{"formula": "B2 NiAl", "sg": "Pm-3m", "case": "(110) surface, 8.0 Å film", "xc": "SevenNet-l3i5 (machine-learned potential)", "specific surface energy [J m⁻²]": 1.48}
{"formula": "InSc5N6(100) surface", "sg": "C2/m, No. 12", "case": "4.8 Å thin film", "xc": "PBE", "specific surface energy [J m⁻²]": 2.93}